Calculated properties

crystal  symmetry  theory  result
Ta3Ru2Ti  #123  r²SCAN  lowest zone-centre optic mode frequency (negative when imaginary) 86.64 1/cm
PdAgSnSb  #156  r²SCAN  Debye characteristic temperature from elastic data 196.3 K